First-principles data

Compound, System, Functional, Remark, dTS(Mo–Cl) of the bond cleaved in the reaction [Å], Lower bound on the imaginary frequency of the transition state [cm-1], Zero-point vibrational energy (ZPVE) correction to the transition-state energy vs separated reactants [eV]
"clean c-TaN(100), distorted", "reaction MoOCl4 → MoOCl3* + Cl*, cell footprint 1.54 nm²", r2SCAN+rVV10, a structure isn't fully relaxed; other bonds change too; the ideal slab's distortion is peculiar to this cell, 3.25, 54, 0.03
Cu(100)(c(2×2))-Cl with Cl at θ = 0.5 in hollow sites of fourfold coordination, "reaction MoO2Cl2 → MoO2Cl2 (which only trades Cl with the surface, and is left with no bond to it), cell footprint 1.01 nm²", r2SCAN+rVV10, the saddle may be that of another motion, 3.01, 48, 0.02
bare tetragonal W2N(001) in the β-Mo2N structure, "reaction MoCl5 → MoCl3* + Cl* + Cl* (in which further bonds part too), cell footprint 1.46 nm²", r2SCAN+rVV10, the slab has a lower form, 3.08, 105, 0.03